DFT results

According to r2SCAN meta-GGA, VMg₄O₅ (101̄7) (space group No. 166) (remark: may be polar) has a surface energy of 1.4 J m⁻². At the r2SCAN meta-GGA level, MgSrPI (112̄0) (space group No. 156) shows a surface energy of 0.5 J m⁻². At the r2SCAN meta-GGA level, Be₄CuPt₃ (211) (space group No. 229) shows a surface energy of 1.9 J m⁻². At the RPBE level, ordered In₀.₇₅Ga₀.₂₅Bi (100) (space group No. 215) shows a surface energy of 0.2 J m⁻². At the r2SCAN meta-GGA level, W₂NbBaN₆ (101̄3) (space group No. 193) shows a surface energy of 0.0 J m⁻². At the r²SCAN+rVV10 level, a (001) slab of Cs₂UO₄ (cesium uranate) (space group No. 62) shows a surface energy of 0.3 J m⁻². At the r²SCAN+U level, AlBe₃CuO₅ (112̄0) (space group No. 186) shows a surface energy of 1.6 J m⁻². According to r2SCAN meta-GGA, Hg₂Os₂Hf₃ (001) (space group No. 139) has a surface energy of 0.7 J m⁻².